According to r2SCAN shifted to the HSE06 gap, trigonal RbTaTeO6 (P-31c) has a long-wavelength index of refraction of 1.79, an electronic contribution to the dielectric constant of 3.19, a refractive index at a wavelength of 589 nm of 1.82, a birefringence in the long-wavelength limit of 0.111, a birefringence Δn at 589 nm of 0.124 and an Abbe value of 34.

At the r2SCAN+U level, Cu2NiF5 (Cmcm) shows a formation energy of -1.8 eV atom⁻¹.